DFT results

DFT-PBEsol run on Fe3ZnSb8 (No. 10), Si_Sb defect (site 2 of 4), 1 in 16 finished: unit cell dimension a = 5.748 Å, b-axis lattice constant = 3.251 Å, cell length c = 12.98 Å, average distance from the dopant site to its 3 nearest neighbors = 2.375 Å, volumetric strain based on volume per atom = -2.002 %